Computed values

Crystal, Space group, System, Theory, Remark, Result
Al3Ga4CuLa2, P-4m2, -, r2SCAN+rVV10, "doubtful: the average over energy may be far from the value at the Fermi level itself, and can even change the other way", density of states within about 0.4 eV of the Fermi level 0.277 states/eV per atom
Ni3IrSi2, Pmc21, -, r²SCAN, -, density of states within about 0.4 eV of the Fermi level 0.289 states/eV per atom
Al3IrHf3Si2, P31m, "Sb substituting for Si, 1 in 6", GGA-PBEsol, -, density of states within about 0.4 eV of the Fermi level 0.611 states/eV per atom
Cu4Sr2AsSb3, P-4m2, "neutral Sr vacancy, 30-atom cell", GGA-PBEsol, -, density of states within about 0.4 eV of the Fermi level 0.336 states/eV per atom
Ta2W3Mo2, C2/m, "neutral Ta vacancy, 28-atom cell", HISS, -, density of states within about 0.4 eV of the Fermi level 0.435 states/eV per atom
Pt9YMg2, P4/mmm, "Cd substituting for Mg, 1 in 4", r²SCAN, -, density of states within about 0.4 eV of the Fermi level 0.749 states/eV per atom
Ag2PdCa3, P4/mmm, "neutral Ca vacancy (14-fold site), 24-atom cell", HISS, doubtful, density of states within about 0.4 eV of the Fermi level 0.402 states/eV per atom
Pd3PtSr2, R-3m, -, GGA-PBEsol, -, density of states within about 0.4 eV of the Fermi level 0.489 states/eV per atom
TaHf2S4TeSe, Cm, -, rVV10, -, density of states within about 0.4 eV of the Fermi level 0.510 states/eV per atom; energy of mixing from TaHf2S4Se2 and TaHf2S4Te2 in the Cm structure 0.134 meV/atom
Sr2PtCd3Al4, P-4m2, -, HSE, doubtful, density of states within about 0.4 eV of the Fermi level 0.355 states/eV per atom
Mg3Y2Co2, P2/m, -, r²SCAN, -, density of states within about 0.4 eV of the Fermi level 0.766 states/eV per atom
Ni4Sc3Ge4, Immm, "neutral Sc vacancy (6-fold site), 33-atom cell", GGA-PBEsol, "doubtful: the average over energy may be far from the value at the Fermi level itself, and can even change the other way", density of states within about 0.4 eV of the Fermi level 0.551 states/eV per atom